Calculated properties

Task: estimate the r²SCAN+rVV10 result for HfO2:Ce (Pca2₁, Ce on 12.5% of cation sites) (clamped to the polar phase's (111) plane at +2% biaxial strain, in its own lowest orientation, one quasi-random Hf28Ce4O64 cell).
Answer: effective coordination number of Ce 6.7, mean bond length of Ce 2.280 Å, effective coordination number of Hf 6.6, mean bond length of Hf 2.144 Å, effective coordination number of O 3.3 and mean bond length of O 2.156 Å

Q: What does r²SCAN+rVV10 give for polar orthorhombic (Pca21) ZrO2 with Ce on 12.5% of the cation sites (clamped to the polar phase's (001) plane at -2% biaxial strain, in its own lowest orientation, one quasi-random Zr28Ce4O64 cell)?
A: The effective coordination number of Ce is 6.7, the mean bond length of Ce is 2.269 Å, the effective coordination number of Zr is 6.7, the mean bond length of Zr is 2.147 Å, the effective coordination number of O is 3.4 and the mean bond length of O is 2.157 Å.